DFT results

Compound, Symmetry, System, Method, Remark, Result
Cs2BiF6, P-3m1, "neutral F interstitial, 27-atom cell", DFT-PBEsol, "doubtful: the average over energy may be far from the value at the Fermi level itself, and can even change the other way", N(E) within ~0.4 eV of EF 0.211 states/eV per atom
TiHf6N7, #148, "neutral H interstitial defect (H_i), 28-atom cell", DFT-r2SCAN, -, N(E) within ~0.4 eV of EF 0.312 states/eV per atom
ZrTi2PdO, I4/mcm, "C substituting for O, 1 in 6", DFT-HSE06, -, N(E) within ~0.4 eV of EF 0.567 states/eV per atom
Fe13Ge3, Pm-3m, "Li substituting for Fe (site 2 of 4), 1 in 26", DFT-r2SCAN, -, N(E) within ~0.4 eV of EF 0.696 states/eV per atom; spin polarisation in the vicinity of the Fermi level -48.33 %; net spin magnetisation per cell 63.34 μ_B; maximum site-projected spin moment 2.871 μ_B
Sn3Ti5, #193, "Si substitutional on Ti (Si_Ti) (8-fold site), 1 in 20", SCAN+rVV10, -, N(E) within ~0.4 eV of EF 0.835 states/eV per atom
Nb4Ta2As3P3, #8, "Ge substitutional on P (Ge_P) (next to 5 Nb and 1 Ta), 1 in 9", DFT-HSE06, -, N(E) within ~0.4 eV of EF 0.171 states/eV per atom
ordered CaGa0.5Al0.5, #63, "Si substitutional on Al (Si_Al), 1 in 8", DFT-HSE06, -, N(E) within ~0.4 eV of EF 0.471 states/eV per atom
AgMoCl6, #148, -, DFT (LDA), -, N(E) within ~0.4 eV of EF 0.573 states/eV per atom; spin polarisation in the vicinity of the Fermi level 49.24 %; maximum site-projected spin moment 0.771 μ_B
PtRh4, #87, -, HSEsol, -, N(E) within ~0.4 eV of EF 1.009 states/eV per atom
Ga4Pt3IrLa2, #21, "In substitutional on Ga (In_Ga) (site 3 of 3), 1 in 12", rMS-RPBEl, -, N(E) within ~0.4 eV of EF 0.563 states/eV per atom
Mg2SrBaSi2, #99, -, rSCAN, -, N(E) within ~0.4 eV of EF 0.100 states/eV per atom
Hf5Si4, P63/mcm, "As substituting for Si (8-fold site), 6.25% As", DFT-HSE06, -, N(E) within ~0.4 eV of EF 0.307 states/eV per atom
Cu3NiTe2Se2, Cmm2, -, DFT-HSE06, "doubtful: the cells may differ in a second way, such as a distortion that only some of them made, so their differences needn't come from the stated change", N(E) within ~0.4 eV of EF 0.383 states/eV per atom; mixing enthalpy with respect to P-43m Cu3NiTe4 and P-43m Cu3NiSe4 -21.98 meV per atom
AlPt2Cr, #123, "Ga substitutional on Al (Ga_Al), 12.5% Ga", DFT-r2SCAN, -, N(E) within ~0.4 eV of EF 0.458 states/eV per atom; spin polarisation in the vicinity of the Fermi level 39.06 %; net spin magnetisation per cell 31.66 μ_B; maximum site-projected spin moment 3.564 μ_B
Cr2MnTeO8, #65, "neutral Te-on-Cr antisite (Te_Cr), 24-atom cell", DFT-HSE06, not the ground state, N(E) within ~0.4 eV of EF 0.036 states/eV per atom; spin polarisation in the vicinity of the Fermi level -39.15 %; net spin magnetisation per cell 12 μ_B; maximum site-projected spin moment 2.481 μ_B
PtRh4Ru5, #6, -, v2-sregTM, -, N(E) within ~0.4 eV of EF 1.186 states/eV per atom
MoW6Nb, #123, "neutral vacant Mo site (Va_Mo), 32-atom cell", DFT-HSE06, -, N(E) within ~0.4 eV of EF 0.406 states/eV per atom
Ba3Sc2BiO9, P-3m1, "Ca substituting for Ba (site 2 of 2), 1 in 6", rev-vdW-DF2, -, N(E) within ~0.4 eV of EF 0.590 states/eV per atom
Al5NiHf, #123, "Sc substitutional on Hf (Sc_Hf), 1 in 4", DFT-PBEsol, -, N(E) within ~0.4 eV of EF 0.366 states/eV per atom
Ni8Pd2Co4FeMn, #69, -, r2SCAN-L, -, N(E) within ~0.4 eV of EF 1.007 states/eV per atom; spin polarisation in the vicinity of the Fermi level -56.46 %; maximum site-projected spin moment 3.212 μ_B
Ga3BN2As2, #8, "neutral vacant As site (Va_As) (next to 2 B and 2 Ga), 32-atom cell", DFT-PBEsol, -, N(E) within ~0.4 eV of EF 0.142 states/eV per atom
Ir3HfCa2, #194, "W substitutional on Hf (W_Hf), 16.7% W", HSE12s, -, N(E) within ~0.4 eV of EF 0.460 states/eV per atom
Fe2LaKO6, #123, "neutral La-on-K antisite (La_K), 40-atom cell", DFT-HSE06, -, N(E) within ~0.4 eV of EF 0.091 states/eV per atom; spin polarisation in the vicinity of the Fermi level 100 %; maximum site-projected spin moment 3.742 μ_B
Sn2Si4CGe5, #146, -, DFT-r2SCAN, -, N(E) within ~0.4 eV of EF 0.101 states/eV per atom